Calculated properties

Calculations on Ni2P [#140] with r2SCAN meta-GGA yield an E_f of -0.3 eV atom⁻¹. Experiment gives Ni2P (P-62m) a formation enthalpy of -44 kcal/mol, or -0.636 eV/atom (298 K).